First-principles data

Formula & Case & Method & Remark & Result \\
\hline
(111) face of bare rhodium & ordered monolayer of the carboxylic acid C3H6O2 (R-COOH → RCOO* + ½ H2, R = ethyl), 5.36 molecules per nm², 1 per cell & r2SCAN+rVV10 on rev-vdW-DF2 geometries & this kind of calculation missed its lab check; such changes were mostly too negative & work function change upon coating -1.63 eV \\
bare AlN(10-10) & ordered monolayer of the amine C8H19N (R-NH2 → RNH2*, R = octyl), 4.32 molecules per nm², 2 per cell & r2SCAN+rVV10 on rev-vdW-DF2 geometries & this kind of calculation missed its lab check; such changes were mostly too negative; protons moved, so the layer isn't quite the equation's product & vacuum level shift ΔE$_{vac}$ on coating, excluding band bending -0.22 eV \\
(111) face of bare platinum & ordered monolayer of the alcohol C8H18O (R-OH → RO* + ½ H2, R = octyl), 3.75 molecules per nm², 1 per cell & r2SCAN+rVV10 on rev-vdW-DF2 geometries & this kind of calculation missed its lab check; such changes were mostly too negative & work function change upon coating -1.01 eV \\
(110) face of bare tantalum & ordered monolayer of the thiol C11H25NS (R-SH → RS* + ½ H2, R = 11-aminoundecyl), 3.72 molecules per nm², 2 per cell & BEEF-vdW on rev-vdW-DF2 geometries & this kind of calculation missed its lab check; such changes were mostly too negative & work function change upon coating -2.46 eV \\
bare Ir(111) & ordered monolayer of the thiol C2H6S (R-SH → RS* + ½ H2, R = ethyl), 4.49 molecules per nm², 2 per cell & BEEF-vdW on rev-vdW-DF2 geometries & this kind of calculation missed its lab check; such changes were mostly too negative & work function change upon coating -1.94 eV \\
4H-SiC(0001), with one OH on each top Si atom & ordered monolayer of the silanetriol C11H26O4Si (O-H* + R-Si(OH)3 → O-Si(OH)2R* + H2O, R = 11-hydroxyundecyl), 3.49 molecules per nm², 2 per cell & BEEF-vdW on rev-vdW-DF2 geometries & this kind of calculation missed its lab check; on the hexagonally stacked one of this polytype's two terraces; such changes were mostly too negative; the silanes aren't cross-linked; the uncoated slab has two close forms, which differ in work function & vacuum level shift ΔE$_{vac}$ on coating, excluding band bending 1.36 eV \\
bare ZrN(100) & ordered monolayer of the thiol C12H26S (R-SH → RS* + ½ H2, R = dodecyl), 3.18 molecules per nm², 1 per cell & r2SCAN+rVV10 on rev-vdW-DF2 geometries & this kind of calculation missed its lab check; such changes were mostly too negative & work function change upon coating 0.98 eV \\
uncoated rutile-phase SnO$_{2}$(110) & ordered monolayer of the phosphonic acid C6H2F5O3P (R-PO(OH)2 → RPO3H* + H*, R = pentafluorophenyl, H* on a surface anion), 1.86 molecules per nm², 2 per cell & optB88-vdW on rev-vdW-DF2 geometries & this kind of calculation missed its lab check; sensitive to the slab's thickness; such changes were mostly too negative; protons moved, so the layer isn't quite the equation's product & vacuum level shift ΔE$_{vac}$ on coating, excluding band bending -0.03 eV \\
(111) face of bare nickel & ordered monolayer of the phosphonic acid C12H11O3P (R-PO(OH)2 → RPO3H* + ½ H2, R = biphenyl-4-yl), 3.85 molecules per nm², 2 per cell & BEEF-vdW on rev-vdW-DF2 geometries & this kind of calculation missed its lab check; such changes were mostly too negative & work function change upon coating -1.83 eV \\
(111) face of bare silver & ordered monolayer of the carboxylic acid C13H23F3O2 (R-COOH → RCOO* + ½ H2, R = 12,12,12-trifluorododecyl), 3.47 molecules per nm², 1 per cell & rev-vdW-DF2 & this kind of calculation missed its lab check; such changes were mostly too negative & work function change upon coating 0.44 eV \\
bare Co(0001) & ordered monolayer of the carboxylic acid C19H38O2 (R-COOH → RCOO* + ½ H2, R = octadecyl), 4.76 molecules per nm², 1 per cell & r2SCAN+rVV10 on rev-vdW-DF2 geometries & this kind of calculation missed its lab check; such changes were mostly too negative & work function change upon coating -1.72 eV \\
uncoated rutile-phase TiO$_{2}$(110) & ordered monolayer of the amine C12H27N (R-NH2 → RNH2*, R = dodecyl), 3.49 molecules per nm², 2 per cell & r2SCAN+rVV10 on rev-vdW-DF2 geometries & this kind of calculation missed its lab check; sensitive to the slab's thickness; such changes were mostly too negative & vacuum level shift ΔE$_{vac}$ on coating, excluding band bending -2.17 eV \\
hydroxylated wurtzite ZnO(0001), with 5.6 bridging OH per nm² & ordered monolayer of the silanetriol C10H7F17O3Si (O-H* + R-Si(OH)3 → O-Si(OH)2R* + H2O, R = 1H,1H,2H,2H-perfluorodecyl), 2.22 molecules per nm², 2 per cell & rev-vdW-DF2 & this kind of calculation missed its lab check; the polar slab has an unscreened field; such changes were mostly too negative; the silanes aren't cross-linked; protons moved, so the layer isn't quite the equation's product; includes a rearrangement of the surface & vacuum level shift ΔE$_{vac}$ on coating, excluding band bending 2.46 eV \\
(0001) face of bare rhenium & ordered monolayer of the amine C10H6F17N (R-NH2 → RNH2*, R = 1H,1H,2H,2H-perfluorodecyl), 3.05 molecules per nm², 1 per cell & rev-vdW-DF2 & this kind of calculation missed its lab check; such changes were mostly too negative & work function change upon coating -1.76 eV \\
bare tetragonal W$_{2}$N(001), of the β-Mo$_{2}$N type & ordered monolayer of the phosphonic acid C8H19O3P (R-PO(OH)2 → RPO3H* + ½ H2, R = octyl), 3.64 molecules per nm², 2 per cell & BEEF-vdW on rev-vdW-DF2 geometries & this kind of calculation missed its lab check; such changes were mostly too negative & work function change upon coating -1.91 eV \\
bare tetragonal SrTiO3(001), TiO2-ended & ordered monolayer of the alcohol C10H5F17O (R-OH → RO* + H*, R = 1H,1H,2H,2H-perfluorodecyl, H* on a surface anion), 2.2 molecules per nm², 2 per cell & BEEF-vdW on rev-vdW-DF2 geometries & this kind of calculation missed its lab check; such changes were mostly too negative & vacuum level shift ΔE$_{vac}$ on coating, excluding band bending 0.12 eV \\